Simulation summary

monoclinic TaNb₂W₃Al₂ (space group C2); rev-vdW-DF2; density of states within about 0.4 eV of the Fermi energy 0.936 states/eV per atom
monoclinic SrAl₁₂ (space group C2/m), Ge on the Al site (site 3 of 3), 1 out of 24; r²SCAN; density of states within about 0.4 eV of the Fermi energy 0.391 states/eV per atom